Computed values

Compound; System; Method; Remark; Reaction enthalpy at 298 K [kJ/mol]
gas-phase reaction IrCl(cod) + SiH4 → IrH(cod) + SiH3Cl; cod: 1,5-cyclooctadiene; r2SCAN-D4//PBE0-D3(BJ); not checked against measurements; 51.5